When AlGa3P4 in P-43m is calculated with PET-MAD-S 1.6+D3(BJ) (machine-learned potential), the energy of mixing from GaP and AlP in the F-43m structure is 1.577 meV/atom. When ordered Al$_{0.5}$Ga$_{0.5}$P in P$\bar{4}$m2, #115 is calculated with PET-OMat-S (machine-learned potential), the energy of mixing from GaP and AlP in the F-43m structure is 1.282 meV/atom.